Computed values

ScZn₄Ge₂ (Pnma, no. 62) by r2SCAN => formation energy -0.20 eV/atom
WCo₂Pt (Fm3̄m, no. 225) by r2SCAN => formation energy 0.00 eV/atom
CuPtMo2S6 (P312) by r²SCAN+rVV10 => formation energy -0.62 eV/atom
Sn₃S₅ (Pnma, no. 62) by r²SCAN+rVV10 => formation energy -0.49 eV/atom